First-principles data

Calculations on a Ga atom (neighbours O at 1.81, 1.84 and 1.92 Å; H at 1.60 Å; nearest metal Ga at 2.93 Å; 1.6 Å from the defect) at an O vacancy holding two H (charge 0; as two H on metals; the missing O was bonded to 1 In and 2 Ga; nearest metals Ga at 1.8 Å, In at 2.1 Å, Ga at 2.9 Å, Ga at 3.0 Å and Ga at 3.3 Å) in indium gallium oxide (amorphous, 1 In per 1 Ga) with r2SCAN ΔSCF (remark: not checked against measurements; a learned potential made the glass; includes a lasting rearrangement of the glass) yield a Ga 2p XPS binding energy shift vs. the mean over Ga atoms in the defect-free film of -0.30 eV.
With HSE06 ΔSCF on r2SCAN geometries, we obtain for a Ga atom (neighbours O at 1.86, 1.92, 1.94, 1.98 and 2.04 Å; nearest metal In at 3.07 Å; 2.44 Å from the defect) at interstitial H (charge +1; as a hydroxyl; nearest metals Ga at 2.4 Å, In at 2.5 Å, Ga at 2.5 Å, In at 2.5 Å and In at 2.6 Å) in indium gallium oxide (amorphous, 3 In per 1 Ga) (remark: not checked against measurements; a learned potential made the glass; the structure isn't a minimum in HSE06; without the cell's charged background, about 0.2 eV higher per unit of positive charge) a Ga 2p XPS binding energy shift vs. the mean over Ga atoms in the defect-free film of 0.44 eV.
With HSE06 ΔSCF on r2SCAN geometries, we obtain for a Ga atom (with a share of the trapped electrons; neighbours O at 1.88, 1.89 and 1.91 Å; nearest metal In at 2.79 Å; 3.29 Å from the defect) at interstitial H (charge -1; as a hydroxyl; nearest metals Ga at 2.6 Å, Zn at 2.6 Å, Zn at 2.8 Å, In at 2.9 Å and In at 3.1 Å) in amorphous InGaZnO4 (remark: not checked against measurements; a learned potential made the glass; metals trap two of the electrons, and in HSE06 such forms are almost never as stable as charge +1; without the cell's charged background, about 0.2 eV higher per unit of positive charge) a Ga 2p XPS binding energy shift vs. the mean over Ga atoms in the defect-free film of -0.54 eV.
Calculations on a Ga atom (bonded to 4 O at 1.83 to 1.90 Å; 2.4 Å from the defect's centre; 6.0 Å into the amorphous InGaZnO4 from the interface) at an O vacancy with added H (charge +3; 6.3 Å into the amorphous InGaZnO4 from the interface) in a stack of a-SiO2-coated a-InGaZnO4 with PBEsol ΔSCF on HSE06 geometries (remark: atoms' shifts narrowly missed their lab check; one small model of the interface; includes a wider rearrangement of the stack; atoms move off their sites; the passivant doesn't stay bonded at the defect) yield a ΔBE(Ga 2p) vs. the interior mean of defect-free amorphous InGaZnO4 of 0.56 eV, a Ga 2p core-level shift in the initial-state approximation, relative to the average for atoms inside the amorphous InGaZnO4 in the absence of the defect of 0.58 eV and a final-state contribution to the Ga 2p core-level shift relative to the mean line inside defect-free amorphous InGaZnO4 of -0.02 eV.
With r2SCAN ΔSCF on HSE06 geometries, we obtain for a Ga atom (bonded to 4 O at 1.83 to 1.90 Å; 5.6 Å into the amorphous InGa3Zn2O8 from the interface) in a stack of a-Al2O3-coated a-InGa3Zn2O8 (remark: atoms' shifts narrowly missed their lab check; one small model of the interface) a ΔEB(Ga 2p) referenced to the average line position inside the a-InGa3Zn2O8 layer of 0.23 eV.
With HSE06 ΔSCF on r2SCAN geometries, we obtain for Ga-site Si (SiGa) in cubic gallium arsenide (charge +1, atom: Ga with 4 As at 2.44 to 2.49 Å, 4.0 Å from the defect) (remark: such values missed their lab check, which had only other elements; one k-point can split like atoms by about 0.3 eV) a ΔBE(Ga 2p) vs. defect-free bulk of 0.28 eV.
Calculations on a metal with a share of the trapped electrons at interstitial H (charge -1; with two electrons trapped on metals) in a-InGaZnO (In:Ga:Zn = 2:2:1) with LAK ΔSCF on r2SCAN geometries (remark: not checked against measurements; a learned potential made the glass; without the cell's charged background, about 0.2 eV higher per unit of positive charge; some sites may ionize in a larger cell; some sites aren't minima in HSE06; some sites include a lasting rearrangement of the glass; most sites are probably less stable than at charge +1) yield a site-averaged Ga 2p CLS (10 Ga sites, site BE minus mean Ga BE in the defect-free film) of -0.61 eV, a Ga 2p binding energy minus its mean value in the defect-free film (minimum over 10 Ga sites) of -0.86 eV, a Ga 2p core-level binding energy shift relative to the Ga average in the defect-free film (maximum over 10 sites where the atom is Ga) of -0.45 eV, a site-averaged In 3d CLS (39 In sites, site BE minus mean In BE in the defect-free film) of -0.41 eV, an In 3d binding energy minus its mean value in the defect-free film (minimum over 39 In sites) of -0.94 eV and an In 3d core-level binding energy shift relative to the In average in the defect-free film (maximum over 39 sites where the atom is In) of 0.05 eV.
With r2SCAN ΔSCF, we obtain for a Ga atom (neighbours O at 1.80, 1.85 and 1.93 Å; H at 1.59 Å; nearest metal Ga at 2.72 Å; 1.59 Å from the defect) at an O vacancy holding one H (charge +1; as H on metal; the missing O was bonded to 3 Ga; nearest metals Ga at 1.8 Å, Ga at 2.2 Å, Ga at 2.3 Å, Ga at 2.8 Å and Ga at 3.4 Å) in amorphous In-Ga oxide (In:Ga = 1:5) (remark: not checked against measurements; a learned potential made the glass; without the cell's charged background, about 0.2 eV higher per unit of positive charge) a Ga 2p XPS binding energy shift vs. the mean over Ga atoms in the defect-free film of 0.25 eV.
With LAK ΔSCF on r2SCAN geometries, we obtain for a Ga atom (neighbours O at 1.82, 1.85 and 1.87 Å; H at 1.59 Å; nearest metal Zn at 3.03 Å; 1.59 Å from the defect) at an O vacancy holding one H (charge -1; as H on metal; the missing O was bonded to 1 In, 1 Ga and 2 Zn; nearest metals In at 1.9 Å, Ga at 1.9 Å, Zn at 2.4 Å, Zn at 2.4 Å and Zn at 3.4 Å) in a-InGaZnO (In:Ga:Zn = 2:1:3) (remark: not checked against measurements; a learned potential made the glass; it may ionize in a larger cell; metals trap two of the electrons, and in HSE06 such forms are almost never as stable as charge +1; without the cell's charged background, about 0.2 eV higher per unit of positive charge) a Ga 2p XPS binding energy shift vs. the mean over Ga atoms in the defect-free film of 0.13 eV.
Calculations on a Ga atom (with a share of the trapped electrons; neighbours O at 1.81, 1.87 and 1.90 Å; nearest metal Zn at 2.40 Å; 4.15 Å from the defect) at interstitial H (charge -1; as a hydroxyl; nearest metals Zn at 2.2 Å, Ga at 2.3 Å, Zn at 2.5 Å, Zn at 2.6 Å and Zn at 2.7 Å) in gallium zinc oxide (amorphous, 1 Ga per 5 Zn) with HSE06 ΔSCF on r2SCAN geometries (remark: not checked against measurements; a learned potential made the glass; metals trap two of the electrons, and in HSE06 such forms are almost never as stable as charge +1; includes a lasting rearrangement of the glass; without the cell's charged background, about 0.2 eV higher per unit of positive charge) yield a Ga 2p XPS binding energy shift vs. the mean over Ga atoms in the defect-free film of -1.09 eV.
With HSE06 ΔSCF on r2SCAN geometries, we obtain for a Ga atom (neighbours O at 1.84, 1.87 and 1.91 Å; H at 1.57 Å; nearest metal Ga at 2.98 Å; 1.57 Å from the defect) at interstitial H (charge -1; as H on metal; nearest metals Ga at 1.6 Å, In at 2.4 Å, Zn at 2.9 Å, Ga at 2.9 Å and Ga at 3.0 Å) in a-InGaZnO (In:Ga:Zn = 1:3:6) (remark: not checked against measurements; a learned potential made the glass; usually not the lowest form at this charge; without the cell's charged background, about 0.2 eV higher per unit of positive charge) a Ga 2p XPS binding energy shift vs. the mean over Ga atoms in the defect-free film of 0.18 eV.
With HSE06 ΔSCF on r2SCAN geometries, we obtain for a Ga atom (with a share of the trapped electrons; neighbours O at 1.89, 1.90 and 1.95 Å; nearest metal In at 2.62 Å; 3.42 Å from the defect) at interstitial H (charge -1; as a hydroxyl; nearest metals Ga at 2.3 Å, Ga at 2.6 Å, Ga at 2.7 Å, In at 2.8 Å and Ga at 3.1 Å) in indium gallium oxide (amorphous, 1 In per 2 Ga) (remark: not checked against measurements; a learned potential made the glass; metals trap two of the electrons, and in HSE06 such forms are almost never as stable as charge +1; includes a lasting rearrangement of the glass; without the cell's charged background, about 0.2 eV higher per unit of positive charge) a Ga 2p XPS binding energy shift vs. the mean over Ga atoms in the defect-free film of -0.66 eV.
With HSE06 ΔSCF on r2SCAN geometries, we obtain for a Ga atom (neighbours O at 1.83, 1.87, 1.99 and 2.12 Å; H at 1.65 Å; nearest metal Zn at 2.72 Å; 1.65 Å from the defect) at interstitial H (charge -1; as H on metal; nearest metals Ga at 1.7 Å, In at 2.1 Å, In at 2.4 Å, Zn at 2.8 Å and In at 3.0 Å) in a-InGaZnO (In:Ga:Zn = 1:2:1) (remark: not checked against measurements; a learned potential made the glass; usually not the lowest form at this charge; includes a lasting rearrangement of the glass; without the cell's charged background, about 0.2 eV higher per unit of positive charge) a Ga 2p XPS binding energy shift vs. the mean over Ga atoms in the defect-free film of -0.41 eV.
Calculations on N-site P complexed with N-site P (PN–PN) in α-gallium nitride (charge 0, atom: Ga with 2 N at 1.91 to 1.92 Å and 2 P at 2.20 Å, 2.2 Å from the defect) with HSE06 ΔSCF on r2SCAN geometries (remark: such values missed their lab check, which had only other elements) yield a ΔBE(Ga 2p) vs. defect-free bulk of -0.32 eV.
Calculations on a Ga atom (with a share of the trapped electrons; neighbours O at 1.94, 2.01 and 2.02 Å; nearest metal Zn at 2.72 Å; 1.62 Å from the defect) at an O vacancy (charge 0; the missing O was bonded to 1 Ga and 3 Zn; nearest metals Ga at 1.6 Å, Zn at 1.8 Å, Zn at 2.5 Å, Zn at 2.7 Å and Ga at 3.6 Å) in gallium zinc oxide (amorphous, 1 Ga per 1 Zn) with LAK ΔSCF on r2SCAN geometries (remark: not checked against measurements; a learned potential made the glass) yield a Ga 2p XPS binding energy shift vs. the mean over Ga atoms in the defect-free film of -0.67 eV.
With r2SCAN ΔSCF on HSE06 geometries, we obtain for a Ga atom (bonded to 4 N at 1.94 to 1.97 Å; 3.4 Å from the defect's centre; 3.9 Å into the GaN from the interface at the N face (000-1) of GaN) at interstitial H (charge +1; 5.2 Å into the GaN from the interface at the N face (000-1) of GaN) in a stack of SiO2 on the polar faces of GaN (remark: atoms' shifts narrowly missed their lab check; one small model of the interface) a ΔEB(Ga 2p) relative to the same atom in the defect-free system of 0.30 eV.